Calculated properties

Within rSCAN, a neutral As vacancy in Ti4As3 (space group I-43d) (28-atom cell) is found to have a density of states within about 0.4 eV of the Fermi energy of 0.711 states/eV per atom.
Ta3GaN (space group Cmcm) was studied in DFT-PBEsol, where its θ_D^el equals 370.0 K.
A (100) slab of Sc4CS3 (space group I4/mmm) (10.1 Å film) was studied in DFT-HSE06, where its computed band gap E_g equals 0.0 eV.
Within DFT-r2SCAN, a platinum atom occupying a palladium lattice site in L12 Pd3Sn (space group Pm-3m) (1 in 24) is found to have an energy of substitution of 0.1 eV.
Within SOGGA11, RhMnNi2Se8 (space group C2/m) (remark: not the ground state; doubtful: it includes the strain energy of another functional's geometry) is found to have a formation energy referenced to the P-3m1 phases of RhNi3Se8 and RhMn3Se8 of 17.01 meV/atom.
beta-LiVPO5 was studied in DFT-PBEsol, where its maximum spin magnetic moment on a single atom equals 0.967 μ_B.
A neutral nitrogen interstitial defect in Ti3VTe8 (space group R-3m) (24-atom cell) was studied in r2SCAN+D3(BJ), where its density of states within about 0.4 eV of the Fermi energy equals 0.429 states/eV per atom, its spin polarization ratio near the Fermi energy equals 30.17 %, its total spin magnetic moment of the cell equals 2.558 μ_B and its maximum spin magnetic moment on a single atom equals 1.800 μ_B.
A neutral cerium vacancy defect in CeOsSi3 (space group I4mm) (25-atom cell, from the pure elements) was studied in mBEEF (remark: doubtful: it includes the strain energy of another functional's geometry), where its E_f equals 5.0 eV.
A lanthanum atom occupying a calcium lattice site in CaInAlF6 (space group P312) (1 in 6) was studied in DFT-r2SCAN, where its a equals 5.616 Å, its cell length c equals 5.685 Å, its ⟨d⟩ from the doped site to its 6 NNs equals 2.407 Å and its change in average atomic volume equals 2.270 %.
A neutral native iridium interstitial in BaIrPdIn2 (space group P4/nmm) (30-atom cell) was studied in rMS-RPBEl, where its density of states within about 0.4 eV of the Fermi energy equals 0.533 states/eV per atom.
Neutral niobium on the aluminum site in Nb3Ru4Al (space group P4/mmm) (32-atom cell, from the pure elements) was studied in DFT-PBEsol, where its E_f equals 1.4 eV.
rutile ruthenium oxide was studied in PBEsol+DMFT, where its maximum PM-phase persistent d-shell moment equals 0.696 μ_B and its maximum instantaneous local moment of a d shell equals 1.675 μ_B.